Si on Ta's site in a stack of amorphous Ta2O5 between TiN(001) electrodes with 5.2 more O per nm² (2.7 Å from the electrode's outer plane at interface 1, at a site bonded to 1 N + 6 O, 8.6×10¹³ per cm²) was studied in HSE (remark: one site in one model; only its sign was checked against measurements), where its shift of the electron barrier (positive if the effective work function rises) equals -0.16 eV. Si on Ti's site in a stack of monoclinic HfO2(010) between TiN(001) electrodes with 7.5 more O per nm² (in the electrode's outer plane at interface 1, at a site bonded to 5 N + 1 O, 9.4×10¹³ per cm²) was studied in GGA-PBEsol (remark: one site in one model; another form of the defect shifts it differently; only its sign was checked against measurements), where its shift of the electron barrier (positive if the effective work function rises) equals -0.05 eV. La on the Si sublattice in amorphous HfO2/amorphous SiO2 between TiN(001) electrodes with 1.7 excess O per square nanometre (3.5 Å from the electrode's outer plane at interface 2 (with the amorphous SiO2), in the amorphous SiO2, at a site bonded to 4 O, 8.6×10¹³ per cm²) was studied in r²SCAN (remark: one site in one model; the defect moves or rebonds away from this site; includes another atom's leaving its site; only its sign was checked against measurements), where its shift of the electron barrier (positive if the effective work function rises) equals 0.68 eV.